DFT results

Q: What does DFT (PBEsol) give for the (11-20) facet of rhombohedral Ta4C2N in R-3m (7.8 Å thin film)?
A: The work function φ is 3.8 eV.

Task: estimate the HISS result for a thin film exposing the (010) face of Ga2PtCa (roughly 10 Å in thickness, outermost Ca sites occupied by Sr).
Answer: work function φ 2.3 eV

Q: What does r2SCAN meta-GGA give for a thin film exposing the (001) face of Cu5Pt6Sb (film thickness ~12 Å, plane indexed on the ordered lattice, Ag replacing the outermost Cu atoms)?
A: The work function φ is 4.9 eV.

Q: What does DFT (PBEsol) give for the (010) facet of orthorhombic IrB (iridium monoboride) in Pnma (7.7 Å thin film)?
A: The work function φ is 5.1 eV.

Q: What does DFT (PBEsol) give for the (11-20) surface of Fe in P6/mmm (5.7 Å film) (remark: doubtful)?
A: The work function φ is 5.0 eV.
In the lab, Fe (bcc, Im-3m) shows a work function of 4.6 eV.

Q: What does HSE06 hybrid DFT give for a (110) film of Hf3MoRu2 (about 11 Å thick, with Co for the outermost Ru)?
A: The work function φ is 4.2 eV.

Q: What does HISS give for the (10-10) surface of Y3IrPd2Al3 in P-62m (18.1 Å film)?
A: The work function φ is 3.0 eV.

Q: What does DFT (PBEsol) give for the (100) facet of monoclinic BiAuPtBaSb in P21/m (9.8 Å thin film)?
A: The work function φ is 3.7 eV.

Task: estimate the DFT-LDA result for the (110) surface of V8Co in I4/mmm (12.3 Å film).
Answer: work function φ 5.2 eV

Q: What does optB86b-vdW give for a thin film exposing the (100) face of Mg2BaGe2 (roughly 9 angstroms thick)?
A: The work function φ is 3.3 eV.

Q: What does HSE06 hybrid DFT give for the (100) facet of tetragonal Ga2Ca2Sr in I4/mmm (9.7 Å thin film)?
A: The work function φ is 2.6 eV.

Q: What does r2SCAN meta-GGA give for a thin film exposing the (110) face of ZnAu2Hf (roughly 9 Å in thickness, outermost Hf sites occupied by Sc)?
A: The work function φ is 4.1 eV.